Simulation summary

According to PET-MAD-S 1.6 (machine-learned potential), an Ag₂Pd₆Pt(100) slab (C2/m) (12.4 Å thin film) has a surface energy of 1.56 J/m².
According to DFT-r2SCAN, an AsBaFHg(100) slab (P4/nmm) (8.9 Å thin film) has a surface energy of 0.52 J/m².
At the DFT-HSE06 level, Se substituting for I (5-fold site) in CsCaI3 (Cmcm) (1 in 18) shows a lattice constant a of 4.671 Å, a lattice constant b of 16.08 Å, a lattice constant c of 12.05 Å, a mean distance from the doped site to its 2 nearest neighbours of 2.976 Å and a change in volume per atom of -0.687 %.
At the PET-MAD-S 1.6 (machine-learned potential) level, N substituting for C (N_C) (site 1 of 2) in C₆Ti₅Zr (C2/m) (1 of 18 replaced) shows a substitution energy of -2.31 eV.
At the DFT (LDA) level, a neutral Mg-on-Cd antisite in MgCdS2 (Pmc21) (32-atom cell, from the pure elements) (remark: doubtful: it includes the strain energy of another functional's geometry) shows a formation energy of -1.51 eV.
According to DFT-r2SCAN, Se substituting for Ge (Se_Ge) (site 2 of 2) in Ag₄CdGe₂S₇ (Cc) (1 of 4 replaced) has a lattice constant a of 18.00 Å, a lattice constant b of 6.854 Å, a lattice constant c of 10.49 Å, a mean distance from the doped site to its 4 nearest neighbours of 2.448 Å and a change in volume per atom of 1.534 %.
According to r²SCAN+D4, F substituting for Cl (F_Cl) in Cl₂Cu₂O₅Te₂ (P-4) (1 of 8 replaced) (remark: not the ground state) has a net spin moment of the cell of 8 μB and a largest spin moment on one atom of 0.706 μB.
At the MS0 level, a Ba₂O₄V(001) slab (I4/mmm) (19.9 Å thin film) (remark: doubtful: it includes the strain energy of another functional's geometry) shows a surface energy of 0.32 J/m².
According to PET-OMat-S (machine-learned potential), FeNi₃Pd (P-1) has a volume of 12.0 Å³ per atom.
At the OFR2 level, B₂Pd₁₃ (P-1) shows a density of states within about 0.4 eV of the Fermi level of 1.037 states/eV per atom.
At the DFT-HSE06 level, Mg3MnO4 (I4/mmm) (remark: not the ground state) shows a largest spin moment on one atom of 4.380 μB.
According to LDA+SOC, Pt substituting for Pd in PdAl2 (Fm-3m) (25% Pt) (remark: doubtful) has a density of states within about 0.4 eV of the Fermi level of 0.327 states/eV per atom.
At the DFT-PBEsol level, Sb substituting for Se (site 2 of 3) in ZnIn2SSe3 (P1) (1 in 15) shows a substitution energy of 1.84 eV.
According to DFT-r2SCAN, a neutral Ga antisite on the Sb site (Ga_Sb) (next to 6 Ga) in Ga₂In₂PSb₃ (R-3m) (32-atom cell, chemical potentials of the pure elements) (remark: doubtful) has a formation energy of 0.09 eV.
At the DFT-HSE06 level, Fe substituting for Mg (Fe_Mg) (site 2 of 2) in Mg₃O₈V₂ (Cmce) (1 of 6 replaced) (remark: doubtful) shows a calculated widest gap near the Fermi level of 1.975 eV. As measured, undoped Mg3O8V2 (Cmce) has an optical gap of 3.85 eV (fundamental absorption boundary, optical absorption).
At the PET-OMat-S (machine-learned potential) level, a Ga₂Si₂Sr(11-20) slab (P-3m1) (4.2 Å thin film) shows a surface energy of 0.61 J/m².
According to SCAN+rVV10, W substituting for Pt (W_Pt) in L12 Ni₃Pt (1 of 8 replaced) has a density of states within about 0.4 eV of the Fermi level of 0.952 states/eV per atom, a spin polarisation near the Fermi level of -51.20 %, a net spin moment of the cell of 20.06 μB and a largest spin moment on one atom of 0.922 μB.
According to DFT-HSE06, CdPb₄Sn₂Te₈Zn (I4/mmm) (remark: doubtful: it includes the strain energy of another functional's geometry) has an energy of mixing from Pb2CdSnTe4 and Pb2ZnSnTe4 in the P4/mmm structure of -4.402 meV/atom.
At the DFT-HSE06 level, Al₂Lu₂NSc₄ (I4/mmm) shows a volume of 20.5 Å³ per atom.
At the DFT-r2SCAN level, a (101) film of Pt4Ag (about 10 Å thick ({531} on the underlying cubic axes)) shows a density of states within about 0.2 eV of the Fermi level of 1.410 states/eV per atom.
According to DFT-PBEsol, the (110) surface of TiMnRuSn (F-43m) (4.3 Å film) (remark: doubtful) has a surface energy of 1.78 J/m².
At the DFT-PBEsol level, B substituting for Ge (B_Ge) in GeO₅Sr₃ (I4/mcm) (1 of 4 replaced) shows a substitution energy of -0.22 eV.
At the r²SCAN+SOC level, a GaYZr₂(110) slab (Cmcm) (12.5 Å thin film) shows a work function of 3.12 eV.
According to MACE-MPA-0 (machine-learned potential), Pt substituting for Cu (next to 2 Al, 8 Cu and 2 Ni) in NiCu6Al (P4/mmm) (1 in 24) has a substitution energy of -0.88 eV.